Formula, Symmetry, Method, Result
La₃TiSb₅, P6₃/mcm, r²SCAN+rVV10, average La vibrational frequency ω_av 102 cm^-1; average Ti vibrational frequency ω_av 186 cm^-1; average Sb vibrational frequency ω_av 109 cm^-1
La(SO₄)Cl, P2₁/c, r²SCAN, average La vibrational frequency ω_av 120 cm^-1; average S vibrational frequency ω_av 687 cm^-1; average Cl vibrational frequency ω_av 174 cm^-1; average O vibrational frequency ω_av 499 cm^-1